Calculated properties

gunningite (ZnSO4·H2O) by DFT (r2SCAN) → number of electrons in occupied 3d states per Zn atom 10, VBM-referenced center of mass of the occupied Zn 3d partial DOS -3.93 eV, number of electrons in occupied 1s states per H atom 0.4, VBM-referenced center of mass of the occupied H 1s partial DOS -7.66 eV, number of electrons in occupied 3p states per S atom 1.2, VBM-referenced center of mass of the occupied S 3p partial DOS -6.29 eV
CaZnPF (space group P4/nmm) by DFT (r2SCAN) → number of electrons in occupied 3d states per Zn atom 10, VBM-referenced center of mass of the occupied Zn 3d partial DOS -7.35 eV, number of electrons in occupied 3p states per P atom 4.8, VBM-referenced center of mass of the occupied P 3p partial DOS -2.57 eV, number of electrons in occupied 2p states per F atom 5.8, VBM-referenced center of mass of the occupied F 2p partial DOS -6.37 eV
LaYNi2 (space group Amm2) by DFT (r2SCAN) → number of electrons in occupied 5d states per La atom 2.5, centre of gravity of the occupied La 5d states with respect to the Fermi energy -2.07 eV, number of electrons in occupied 4f states per La atom 0.2, centre of gravity of the occupied La 4f states with respect to the Fermi energy -1.52 eV, number of electrons in occupied 4d states per Y atom 2.0, centre of gravity of the occupied Y 4d states with respect to the Fermi energy -1.92 eV
YNi4ZnGa2 (space group R-3m) by DFT (r2SCAN) → number of electrons in occupied 4s states per Ga atom 1.3, centre of gravity of the occupied Ga 4s states with respect to the Fermi energy -7.23 eV, number of electrons in occupied 4p states per Ga atom 2.7, centre of gravity of the occupied Ga 4p states with respect to the Fermi energy -3.43 eV
Cu3(SeO3)2Cl2 (space group P-1) by r2SCAN+U → number of electrons in occupied 2p states per O atom 5.0, VBM-referenced center of mass of the occupied O 2p partial DOS -3.45 eV
CaAuScSe3 (space group P2_1/m) by DFT (r2SCAN) → number of electrons in occupied 5d states per Au atom 9.6, centre of gravity of the occupied Au 5d states with respect to the Fermi energy -4.59 eV, number of electrons in occupied 3d states per Sc atom 1.7, number of electrons in occupied 4p states per Se atom 4.9, centre of gravity of the occupied Se 4p states with respect to the Fermi energy -3.21 eV
ordered Cs1.5Rb0.5CrO4 (space group P-3m1) by DFT (r2SCAN) → number of electrons in occupied 2p states per O atom 4.8, VBM-referenced center of mass of the occupied O 2p partial DOS -1.55 eV
Sc6SiSe2S3 (space group C2/m) by DFT (r2SCAN) → number of electrons in occupied 3p states per S atom 4.8, centre of gravity of the occupied S 3p states with respect to the Fermi energy -5.49 eV
SrNi3Ge2 (space group C2/m) by DFT (r2SCAN) → number of electrons in occupied 3d states per Ni atom 8.9, centre of gravity of the occupied Ni 3d states with respect to the Fermi energy -1.95 eV, number of electrons in occupied 4s states per Ge atom 1.6, centre of gravity of the occupied Ge 4s states with respect to the Fermi energy -9.10 eV, number of electrons in occupied 4p states per Ge atom 3.3, centre of gravity of the occupied Ge 4p states with respect to the Fermi energy -3.32 eV
MgNiPd4Ga2 (space group P4/mmm) by DFT (r2SCAN) → number of electrons in occupied 4p states per Ga atom 2.4, centre of gravity of the occupied Ga 4p states with respect to the Fermi energy -3.83 eV
VRuIr2 (space group Ama2) by DFT (r2SCAN) → number of electrons in occupied 3d states per V atom 3.9, centre of gravity of the occupied V 3d states with respect to the Fermi energy -2.13 eV, number of electrons in occupied 4d states per Ru atom 7.2, centre of gravity of the occupied Ru 4d states with respect to the Fermi energy -2.92 eV, number of electrons in occupied 5d states per Ir atom 7.8, centre of gravity of the occupied Ir 5d states with respect to the Fermi energy -3.69 eV
Ga3Sn5F19 (space group I4cm) by DFT (r2SCAN) → number of electrons in occupied 4s states per Ga atom 0.4, VBM-referenced center of mass of the occupied Ga 4s partial DOS -7.49 eV, number of electrons in occupied 4p states per Ga atom 0.6, VBM-referenced center of mass of the occupied Ga 4p partial DOS -5.36 eV, number of electrons in occupied 5s states per Sn atom 1.8, VBM-referenced center of mass of the occupied Sn 5s partial DOS -3.08 eV